[r2SCAN] monoclinic Cu3Zr5Te12 [P2/m]: volume = 29.9 Å³ per atom
[the Bethe-Salpeter equation (on r2SCAN's bands)] monoclinic Li2ZnGeO4 [Pc]: binding energy of the lowest singlet exciton by the Bethe-Salpeter equation = 0.544 eV, height of the first bright exciton above the lowest singlet = 0.000 meV, total oscillator strength of the first bright exciton = 0.88 per nm³, best-polarised oscillator strength of the first bright exciton = 2.6 per nm³, height of the lowest singlet exciton above the lowest triplet = 141.8 meV
[a calculation of effective masses (r2SCAN on HSE06's structure, without spin-orbit coupling)] trigonal MgGeTeO6 [P312]: mean hole mass = 4.73 mₑ, density-of-states mass of the electrons = 0.39 mₑ, electron mass in the lightest direction = 0.36 mₑ, electron mass in the heaviest direction = 0.48 mₑ, electrons' distance to the next band at their edge = 3.28 eV, density-of-states mass of the holes = 12.44 mₑ
[r2SCAN] LiRhPdSn [F-43m]: formation energy = -0.60 eV per atom